Calculated properties

rhombohedral ScAl<sub>2</sub>CON (R-3m) by r2SCAN → rms vibrational amplitude of oxygen in the c direction at 298 K 0.062 Å, root-mean-square displacement of oxygen perpendicular to the c axis at 298 K 0.071 Å, rms vibrational amplitude of nitrogen in the c direction at 298 K 0.064 Å, root-mean-square displacement of nitrogen perpendicular to the c axis at 298 K 0.059 Å
tetragonal iron trialuminide (P4<sub>2</sub>/mnm), at 600 K by r2SCAN → cutoff frequency for 50% of the phonon heat transport in 100 nm grains 101 cm⁻¹, cutoff frequency for 90% of the phonon heat transport in 100 nm grains 261 cm⁻¹
paracostibite (cobalt sulfoantimonide) by r²SCAN + SOC (remark: The undoped crystal's own electrons and holes change the coefficient by 10 μV/K or more up to 10¹⁹ per cm³ at 600 K and up to 10²⁰ at 900 K, and the second set's often at heavier doping and lower temperature too. Those values, of which some even have their sign reversed, hang on the gap, and on giving electrons and holes the same relaxation time. r2SCAN usually makes a gap too narrow. HSE06 gives these bands a gap of 1.32 eV) → c-axis electrical conductivity per relaxation time σ/τ of the undoped material at 300 K 2.3e-05 ×10¹⁸ per Ω m s, c-axis electrical conductivity per relaxation time σ/τ of the undoped material at 600 K 0.026 ×10¹⁸ per Ω m s, c-axis electrical conductivity per relaxation time σ/τ of the undoped material at 900 K 0.33 ×10¹⁸ per Ω m s
BaTm2O4 (Pnma) by r2SCAN → optical permittivity ε<sub>opt</sub> 3.99, lattice contribution to the static dielectric constant 13.0, RI 2.00, birefringence 0.025, sub-bandgap reflectance 0.111, high-frequency polarizability α<sub>∞</sub> 12.4 Å³ per formula unit